Simulation summary

a Ga dangling bond (backed by three N) with added O near the interface of SiO2 on the polar faces of GaN, 0.6 Å into the GaN from interface 1, the Ga face, (0001), of GaN against SiO2 by HISS (remark: one site in one model; a lower structure may be missing; the passivant also bonds to other atoms; a nearby site is lower; a lower state of another sort isn't counted; the same calculation in HSE06 missed its lab check) -> thermodynamic charge-state transition energy (+1/-1) from the valence band top of GaN 1.39 eV
interface-adjacent H interstitial in the Al<sub>2</sub>O<sub>3</sub>/GaN(0001) heterostructure, a-Al<sub>2</sub>O<sub>3</sub>/GaN(0001) (Ga face) interface 1, 3.7 Å into the a-Al<sub>2</sub>O<sub>3</sub>, 1 O bonded at q = +1, 2 Al bonded at q = -1 by r²SCAN (remark: one site in one model; its depth differs with its charge; the same calculation in HSE06 missed its lab check) -> thermodynamic charge-state transition energy (+1/-1) from the valence band top of GaN 2.19 eV
a Ga dangling bond (backed by three N) with Si in place of the Ga near the interface of Si3N4 on the polar faces of GaN, 0.6 Å into the GaN from interface 1, the Ga face, (0001), of GaN against Si3N4 by r²SCAN (remark: one site in one model; the defect moves or rebonds away from this site; a nearby site is lower; its depth differs with its charge; the same calculation in HSE06 missed its lab check) -> thermodynamic charge-state transition energy (+2/+1) from the valence band top of GaN 1.13 eV
N vacancy near the interface of Al<sub>0.25</sub>Ga<sub>0.75</sub>N strained in-plane to the GaN(0001) lattice, d = 1.0 Å into Al<sub>0.25</sub>Ga<sub>0.75</sub>N from interface 1, (0001) Ga-face of GaN abutting Al<sub>0.25</sub>Ga<sub>0.75</sub>N, NN: 4 Ga by r²SCAN (remark: one site in one model; one charge is only metastable; the same calculation in HSE06 missed its lab check) -> thermodynamic charge-state transition energy (+3/+2) from the valence band top of GaN -0.06 eV, thermodynamic charge-state transition energy (+3/+1) from the valence band top of GaN -0.08 eV, thermodynamic charge-state transition energy (+2/+1) from the valence band top of GaN -0.09 eV, thermodynamic charge-state transition energy (+1/0) from the valence band top of GaN 2.47 eV, thermodynamic charge-state transition energy (0/-1) from the valence band top of GaN 2.63 eV